Simulation summary

compound, symmetry, system, functional, remark, result
SiC, P63mc, "As on Si's site at the stacking fault (4,1) on (0001), charge state +1 in 4H, measured from its bulk cubic site on whichever side of the polar fault is lower in energy, Zhdanov numbers listed towards the Si-terminated face", HSE06 on r²SCAN geometries (VASP), not checked against measurements; uncertain by about 0.005 eV from the potential step across the fault, "E_site at d = 0.3 Å from the fault center (cation-face side, cubic layer) 0.092 eV; site energy at 2.2 Å from the fault center toward the anion face (cubic stacking) 0.021 eV; site energy at 4.7 Å from the fault center toward the anion face (cubic stacking) -0.005 eV"
rutile TiO2 with 1 Te for Ti in 8 formula units, -, "stress-free, space group Cm, the ideal rutile cell's axes a ≤ b", r²SCAN+rVV10, "this method missed its lab check; functionals disagree on whether it's polar; the cell is polar, so this may be a frozen ferroelectric's response; undoped rutile TiO2 comes out much too soft", frequency of the soft mode polarized along a 43 cm^-1; b-axis soft-mode frequency 43 cm^-1; soft TO mode frequency for E ∥ c 50 cm^-1; fractional soft-mode contribution to ε_ion along a 0.12; Δε_soft/ε_ion along b 0.12; proportion of the ionic dielectric response along c arising from the soft phonon 0.69
gas-phase reaction Zn(SiH3)Cl → Zn(SiH3) + Cl, -, -, r²SCAN-D4//PBE0-D3(BJ), -, bond dissociation energy at 298 K (as an enthalpy) 449.1 kJ mol⁻¹
monoclinic HfO2, P21/c, "P migration by the interstitial mechanism, path: the lowest for long-range travel within one plane, charge -1", DD-r²SCAN, not checked against measurements, "diffusion energy barrier 1.67 eV; ΔV_m (> 0 if the migration barrier rises under compression) 14.5 Å^3; strain derivative of the migration barrier for biaxial strain in the (001) plane (tensile positive) -132 meV/%; strain sensitivity of the diffusion (migration) barrier, ∂E_m/∂ε, uniaxial stress along [100], tension positive -155 meV/%"
amorphous-phase InGaZnO4, -, "Ga atom (bonded to 4 O; 3.83 Å from the defect) at an O vacancy holding one H (charge +1; as H on metal; the missing O was bonded to 1 In, 1 Ga and 1 Zn; nearest metals Zn at 2.0 Å, Ga at 2.0 Å, In at 2.5 Å, Ga at 2.7 Å and Ga at 3.1 Å)", r²SCAN, such values missed their lab check; a learned potential made the glass, gallium-71 quadrupolar coupling C_Q 28.2 MHz; EFG tensor asymmetry 0.42
pair of neutral Al and Ta atoms in vacuum, -, "lowest electronic state found, interaction energy divided by the bare nuclear Coulomb repulsion", scalar-relativistic r²SCAN, not checked against measurements, Coulomb screening function at an internuclear distance of 0.6 Å 0.0326; Coulomb screening function at an internuclear distance of 0.7 Å 0.0222; Coulomb screening function at an internuclear distance of 0.8 Å 0.0159
sinoite (Si2N2O), -, "V_Si, charge +1, spin 1/2, about C1 symmetry, nucleus: Si with 1 O at 1.62 Å and 3 N at 1.72 to 1.73 Å, 4.3 Å from the atom with the most spin", DD-PBE0 on HSE06 geometries, the state is in doubt, ∫(ρ↑ − ρ↓) dV over the atom's Voronoi cell 0.000 electrons
RuSi, Pm-3m, "free-standing 0.48 nm diameter [110] nanowire, periodic Ru3Si3 cell of 6 atoms, current parallel to the wire, at 300 K", r²SCAN, "not checked against measurements; gapped, so only thermal carriers conduct and the value is very unsure", "ballistic conductance 0.388 G₀; conductance per unit cross-section in the ballistic limit 0.167 ×10¹⁵ S/m²; ballistic conductance per area normalized to the bulk value 0.387; bulk-normalized conductivity (CRTA, same τ as bulk) 0.0774"
hexagonal La2O3, P-3m1, Nb on La's site, DD-RSH-CAM, -, distance between Nb and its nearest neighbor O in the +2 charge state 1.87 Å; displacement of Nb from the lattice site in charge state +2 0.41 Å; distance between Nb and its nearest neighbor O in the +1 charge state 1.94 Å; displacement of Nb from the lattice site in charge state +1 0.44 Å; distance between Nb and its nearest neighbor O in the -1 charge state 1.94 Å; displacement of Nb from the lattice site in charge state -1 0.89 Å
bare Mo(110), -, "reaction MoO2Cl2 → MoO2Cl* + Cl* at a full inhibitor layer of C6H6 (bound by C6H6 → C6H5* + ½ H2; 2.6 per nm²), 1.54 nm² cell", optB88-vdW//r²SCAN+rVV10, "not checked against measurements; from a constrained structure, not a true saddle; the inhibitors move aside, over an unknown barrier; the top may be a constrained point on the way into the layer", apparent barrier (transition state vs. separated reactants) -0.93 eV
α-quartz SiO2, -, "Al_Si-F_i, charge +1, spin 1/2, about C1 symmetry, nucleus: Si with 4 O at 1.59 to 1.66 Å, 1.66 Å from the atom with the most spin", HSE, "a lower, rearranged state exists; HSE06, which gave the structure, may spread the hole too far", ∫(ρ↑ − ρ↓) dV over the atom's Voronoi cell -0.013 electrons; net s-electron spin within the atom's projector augmented-wave sphere -0.003 electrons; PAW-sphere p spin population of the atom -0.008 electrons; atomic d spin population ρ_d (PAW sphere) -0.004 electrons
"In-substituted Al0.75Sc0.25N in the zinc blende structure, with an In cation site fraction of 16.7%", -, "zero stress, one Al28Sc12In8N48 special quasirandom structure (SQS)", HSE06 on r²SCAN+rVV10 geometries, not checked against measurements, "VBM relative to wurtzite, aligned at the anions -0.12 eV; CBO with respect to the wurtzite phase (anion-aligned, positive if higher than in wurtzite) -0.22 eV"
"near-interfacial V_O in an amorphous Al2O3/InGa3Zn2O8 bilayer, both layers amorphous", -, "6.7 Å into the amorphous InGa3Zn2O8 from interface 2, total charge +1, reaction: H in the O vacancy → the vacancy + H on a nearby anion", r²SCAN, "one path at one site in one model; an end point may not be fully relaxed; more than one step, with one saddle converged; the path dips below its end; the products have a lower arrangement; not checked against measurements", reverse energy barrier 1.54 eV
ordered Ge0.25Si0.75, P-4m2, "Rh_Si, ordered alloy, Wyckoff position 1c coordinated by 4 Si atoms at 2.36 Å on average", r²SCAN with HSE06 band edges, "unreliable, as a larger cell changes the relaxation energy greatly; this method missed its lab check on levels", lattice relaxation energy for hole capture by the 0 charge state 0.20 eV; average phonon energy for hole capture in charge state 0 29 meV
"SiN:H (amorphous, H content 20 at.%, model Si44N62H26)", -, "reaction Si-H + HBr → Si-Br + H2 of one molecule with one Si-H bond, at one 1.48 Å bond picked for a low product, with the attacked Si bonded to 1 H and 3 N, and the leaving H to 1 Si, at the transition state", r²SCAN+rVV10, the glass is a bond-switching model, net charge on the attacked Si by Bader partitioning 2.96 e; Bader charge of the leaving hydrogen -0.34 e; QTAIM charge of the molecule's Br atom -0.60 e; q_Bader(transferred H) 0.18 e
the gas-phase dissociative ionization e⁻ + C6H6 → Ph⁺ + H + 2 e⁻, -, parent molecule: benzene, PBE0-D3(BJ)//ωB97X-D3(BJ), -, thermodynamic threshold energy at 0 K 12.90 eV
Ca4Hf3O10, P21/c, -, DD-PBE0 on r²SCAN+rVV10 geometries, the Ruddlesden-Popper cell can't hold tilts that may lower it, calculated electronic band gap 6.88 eV
the gas-phase reaction GaEt3(OMe2) → GaEt3 + Me2O, -, -, ωB97M(2)//PBE0-D3(BJ), this method missed its lab check, bond dissociation energy at 298 K (as an enthalpy) 53.4 kJ mol⁻¹
diamond cubic Si, Fd-3m, "Ge on Si's site next to interstitial N, charge 0, spin 1/2, about Cs symmetry, nucleus: N with 3 Si at 1.73 to 1.77 Å, part of the defect, 1.73 Å from the atom with the most spin", PBEsol on HSE06 geometries, "rough, as it's sensitive to the k-mesh", ¹⁴N Fermi contact hyperfine constant 3.35 MHz; dipolar hyperfine coupling T of ¹⁴N (A∥ = A_iso + 2T) 0.59 MHz
wurtzite AlN with 12.5% Li and 25% Hf on the cation sublattice, -, "no applied stress, one SQS realization with cell contents Al30Hf12Li6N48, uniformly poled (one domain)", r²SCAN+rVV10, -, clamped-ion term e33^(0) -0.37 C/m2; ionic contribution to the piezoelectric coefficient e33 3.69 C/m2; clamped-ion elastic constant C33 378 GPa
Ru(acac)(CO)2 adsorbed on Ru(0001) precovered with 15.7 Si per nm², -, "1.59 nm² cell, acac: acetylacetonate", r²SCAN+rVV10//rev-vdW-DF2, the same calculation in rev-vdW-DF2 missed its lab check on clean surfaces; the search may have missed a lower arrangement of the layer; it binds differently on the clean surface, adsorption energy difference from the bare surface (positive if weaker) 0.13 eV
anatase-type TiO2 with 3 Sc on the Ti sublattice and 1 Sc in interstitial positions per 16 formula units, -, "space group P1, fully optimized lattice, most stable atomic arrangement found", DD-PBE0 on r²SCAN+rVV10 geometries, not checked against measurements, calculated electronic band gap 3.70 eV
"P_Ti in C49-TiSi2(021) (Si termination, site depth 1.3 Å)", -, "axes a < c < b, P relaxes off the site", RPBE on rescaled rev-vdW-DF2 geometries, "the same calculation in rev-vdW-DF2 missed its lab check on pure metals; the real surface would probably be partly covered by its own adatoms; metastable, as the impurity lies lower away from the site; reference state: metastable, as a structure with a displaced host atom lies over 1 eV lower", segregation energy E_seg with respect to the same type of site at a depth of 4.5 Å (negative if this site is favoured) -2.11 eV
the aqueous cleavage of the Si-N bond of Si(NH2)2F-NHSiH3 (a cluster model of silicon nitride) by H3PO4, -, "no further explicit waters, etchant at 1 mol/L, associative path", B3LYP-D4/C-PCM, "this method missed its lab check; probably overstates the barrier, as another protonated group would leave first; ωB97M-V's Si-N barriers are far below those from measured etch rates", increase in Gibbs energy at 25 °C across the pair of points setting the barrier in ωB97M-V 50.6 kJ mol⁻¹